Calculated properties

Compound, Space group, System, Functional, Remark, Result
adsorbate-free hexagonal La2O3(0001), -, "C atom (bonded to 3 H and Si; one of 3 alike) of intact adsorbed SiMe3(NMe2), surface coverage 0.83 nm⁻²", r2SCAN+rVV10, -, d_min(C–H) 1.09 angstrom; largest bonded C–H distance 1.10 angstrom; bonded C–Si distance 1.87 angstrom; perpendicular height above the outermost heavy atom of the adsorbate-free substrate 2.7 angstrom
Al2Cu, I4/mcm, "randomly distributed substitutional Sb on Al sites, c = 11.9/100 per lattice site, or 18% relative to Al sites only, static ions, directional average", LDA + Kubo-Greenwood on PBEsol geometries, not fully relaxed, ρ_res 25.3 μΩ cm; ρ_res/c (c = defect concentration) 2.1 μΩ cm per % of sites
O vacancy with added H and OH near the interface of SiO2 on Si(001) (model 3), -, "in the amorphous SiO2, 1.8 Å away from interface 1", r2SCAN, one site in one model; a lower structure may be missing; its depth differs with its charge; not checked against measurements, binding energy (positive if bound) relative to a free H atom and a free OH radical (charge 0 before and after) 7.06 eV; binding energy (positive if bound) relative to a free H atom and a free OH radical (Fermi level at the VBM of Si) 7.06 eV; binding energy (positive if bound) relative to a free H atom and a free OH radical (Fermi level at mid-gap of Si) 7.06 eV; binding energy (positive if bound) relative to a free H atom and a free OH radical (Fermi level at the CBM of Si) 7.06 eV
amorphous In-Ga oxide (In:Ga = 1:1), -, "O atom (bonded to 3 In and 1 Ga at 2.02 to 2.33 Å), defect-free, quenched sample 6", LAK on r2SCAN geometries, such values missed their lab check; a learned potential made the glass, oxygen-17 quadrupolar coupling C_Q 1.95 MHz